Simulation summary

Compound  Symmetry  Case  Method  Remark  Result
orthorhombic Sc₂Ni₂Ge  Immm, orthorhombic  +3% biaxial strain in the (010) plane, other dimensions held  AM05  -  electronic density of states near the Fermi level (within about 0.2 eV) 0.790 states/eV per atom
hexagonal HfNi₂Ge  P6₃/mmc, hexagonal  -  LAK  -  electronic density of states near the Fermi level (within about 0.2 eV) 0.638 states/eV per atom
hexagonal AuSn  P6/mmm, hexagonal  -  HSE06  doubtful: it relaxed to a cell whose proportions differ from the given one's by over 8%  electronic density of states near the Fermi level (within about 0.2 eV) 0.345 states/eV per atom
tetragonal Ta₂Co  I4/mcm, tetragonal  -  LDA  -  electronic density of states near the Fermi level (within about 0.2 eV) 0.786 states/eV per atom
cubic TaIrCu₄  F-43m, cubic  -  r2SCAN  -  electronic density of states near the Fermi level (within about 0.2 eV) 0.204 states/eV per atom
Zr3CdC  Pm-3m  -  HSE03  -  electronic density of states near the Fermi level (within about 0.2 eV) 0.449 states/eV per atom
B2 NiMn  -  +1.6% uniaxial strain along [110]  r2SCAN-L  -  electronic density of states near the Fermi level (within about 0.2 eV) 0.636 states/eV per atom; ⟨v_F⟩ 3.589 10⁵ m/s; spin polarization around the Fermi energy -53.78 %; maximum spin magnetic moment on a single atom 3.699 μ_B; strain energy -1.148 meV atom⁻¹; axial stress under uniaxial loading (tensile positive) 1.421 GPa
trigonal Pt₃CuAl₂  P3m1, trigonal  +3.6% biaxial strain in the (0001) plane, other dimensions held  WC  -  electronic density of states near the Fermi level (within about 0.2 eV) 0.522 states/eV per atom; strain energy 38.84 meV atom⁻¹; average in-plane normal stress (+ tensile, − compressive) 10.71 GPa
orthorhombic Ca₃Mn₂O₅  Immm, orthorhombic  -  LDA+SOC  -  electronic density of states near the Fermi level (within about 0.2 eV) 0.201 states/eV per atom; maximum spin magnetic moment on a single atom 2.938 μ_B; maximum absolute local orbital moment 0.030 μ_B
tetragonal Au₅InSb  P4/mmm, tetragonal  -  BEEF-vdW  -  electronic density of states near the Fermi level (within about 0.2 eV) 0.340 states/eV per atom
W3Se4Te2  P-3m1  -  rVV10  -  electronic density of states near the Fermi level (within about 0.2 eV) 0.368 states/eV per atom
Ti₂CSi MAX phase  -  +0.5% biaxial strain in the (0001) plane  r2SCAN  doubtful  electronic density of states near the Fermi level (within about 0.2 eV) 0.374 states/eV per atom
trigonal Zr₃C₂  P-3m1, trigonal  +0.75% biaxial strain in the (11-20) plane  r2SCAN  -  electronic density of states near the Fermi level (within about 0.2 eV) 0.502 states/eV per atom; strain energy 1.657 meV atom⁻¹; average in-plane normal stress (+ tensile, − compressive) 2.232 GPa
Ca2YS3  P-3m1  -  SCAN+rVV10  -  electronic density of states near the Fermi level (within about 0.2 eV) 0.216 states/eV per atom
Pt3Al  Pm-3m  -0.8% biaxial strain in the (110) plane  PBEsol  -  electronic density of states near the Fermi level (within about 0.2 eV) 0.644 states/eV per atom; ⟨v_F⟩ 3.907 10⁵ m/s; strain energy 2.569 meV atom⁻¹; average in-plane normal stress (+ tensile, − compressive) -3.578 GPa
CaAuZn2Sn  I4mm  on the lattice of CaAuZn2Ge  PBEsol  -  electronic density of states near the Fermi level (within about 0.2 eV) 0.377 states/eV per atom
rock-salt ScS  Fm-3m, cubic  +3.6% uniaxial strain along [110]  r2SCAN  -  electronic density of states near the Fermi level (within about 0.2 eV) 0.514 states/eV per atom; ⟨v_F⟩ 7.269 10⁵ m/s; strain energy 8.911 meV atom⁻¹; axial stress under uniaxial loading (tensile positive) 4.370 GPa
rhombohedral Ga₂Al₂PSb₃  R3m, rhombohedral  -  LDA  -  electronic density of states near the Fermi level (within about 0.2 eV) 0.042 states/eV per atom
trigonal CuAu  P-3m1, trigonal  on the lattice of PtAu  WC  -  electronic density of states near the Fermi level (within about 0.2 eV) 0.314 states/eV per atom; ⟨v_F⟩ 10.49 10⁵ m/s
cubic Ti₃MgC  Pm-3m, cubic  on the lattice of Ti3AlC  GAM  -  electronic density of states near the Fermi level (within about 0.2 eV) 0.559 states/eV per atom
Ni2Sn3  P-3m1  on the lattice of Ni2In3  HSE06  -  electronic density of states near the Fermi level (within about 0.2 eV) 0.404 states/eV per atom
orthorhombic W₄Mo  Fmmm, orthorhombic  +2.4% uniaxial strain along [010], other dimensions held  HSE06  -  electronic density of states near the Fermi level (within about 0.2 eV) 0.349 states/eV per atom; strain energy 13.52 meV atom⁻¹; axial stress under uniaxial loading (tensile positive) 11.36 GPa
orthorhombic NiSbTe  Pmn2₁, orthorhombic  -  AM05  -  electronic density of states near the Fermi level (within about 0.2 eV) 0.555 states/eV per atom
cubic RuPtGa₂  Fm-3m, cubic  -  HSE06  -  electronic density of states near the Fermi level (within about 0.2 eV) 0.264 states/eV per atom
orthorhombic Sc₂ZrGa  Pmmm, orthorhombic  -  HSE06  -  electronic density of states near the Fermi level (within about 0.2 eV) 0.869 states/eV per atom; ⟨v_F⟩ 2.400 10⁵ m/s
γ′-TiNi₃  -  -  AM05  -  electronic density of states near the Fermi level (within about 0.2 eV) 0.501 states/eV per atom; ⟨v_F⟩ 1.917 10⁵ m/s; VRH shear modulus G 106.5 GPa; modulus of elasticity (Hill average) 273.8 GPa; c11 317.8 GPa; c12 160.7 GPa
orthorhombic Ti₅Pt  Cmmm, orthorhombic  -  r2SCAN  -  electronic density of states near the Fermi level (within about 0.2 eV) 1.179 states/eV per atom; VRH shear modulus G 42.61 GPa; modulus of elasticity (Hill average) 116.1 GPa; ν (Hill average) 0.362; longitudinal wave velocity of the polycrystalline aggregate 5.184 km/s; speed of sound (shear waves, polycrystal) 2.411 km/s
tetragonal Hf₂ZrNi  P4/mmm, tetragonal  -  rSCAN  -  electronic density of states near the Fermi level (within about 0.2 eV) 0.855 states/eV per atom; ⟨v_F⟩ 3.228 10⁵ m/s
TiGaAs  P4/nmm  -  HSE12s  -  electronic density of states near the Fermi level (within about 0.2 eV) 0.572 states/eV per atom
cubic CoZn  Pm-3m, cubic  -  LDA  -  electronic density of states near the Fermi level (within about 0.2 eV) 1.472 states/eV per atom; ⟨v_F⟩ 2.157 10⁵ m/s; spin polarization around the Fermi energy -69.02 %; VRH shear modulus G 74.72 GPa; modulus of elasticity (Hill average) 199.2 GPa; c11 231.1 GPa
cubic NiAlGe  F-43m, cubic  -  WC  -  electronic density of states near the Fermi level (within about 0.2 eV) 0.343 states/eV per atom; ⟨v_F⟩ 8.912 10⁵ m/s
tetragonal HfZrIn  P4/nmm, tetragonal  -  HSE06  -  electronic density of states near the Fermi level (within about 0.2 eV) 0.661 states/eV per atom